DFT results

## UCaF$_{6}$ (#11)
r2SCAN+U results
E$_{f}$: -4.1 eV atom⁻¹

## EuMg<sub>2</sub>N<sub>2</sub> (P-3m1)
DFT-PBE results
E$_{f}$: -0.7 eV atom⁻¹

## CoLiF$_{4}$ (#14)
r2SCAN+U results
E$_{f}$: -2.5 eV atom⁻¹

## NbAcO$_{4}$ (#13)
DFT-r2SCAN results
E$_{f}$: -3.4 eV atom⁻¹

## BeBaPH (#156)
DFT-PBE results
E$_{f}$: -0.7 eV atom⁻¹

## Ba$_{2}$B$_{6}$O$_{11}$ (#7)
DFT-r2SCAN results
E$_{f}$: -2.8 eV atom⁻¹

## Cs5GdS4 (P21212)
DFT-PBE results
E$_{f}$: -1.3 eV atom⁻¹

## Pb$_{2}$Ir$_{9}$La$_{3}$B$_{4}$ (#191)
DFT-r2SCAN results
E$_{f}$: -0.6 eV atom⁻¹

## Cu2MoO4 (C2/c)
r2SCAN+rVV10 results
E$_{f}$: -1.4 eV atom⁻¹

## Cu$_{4}$NaSe$_{3}$ (#166)
DFT-r2SCAN results
E$_{f}$: -0.4 eV atom⁻¹

## Bi$_{7}$O$_{5}$F$_{11}$ (#5)
r2SCAN+rVV10 results
E$_{f}$: -2.3 eV atom⁻¹

## AuPt$_{2}$Ba$_{3}$As$_{3}$ (#189)
DFT-r2SCAN results
E$_{f}$: -1.1 eV atom⁻¹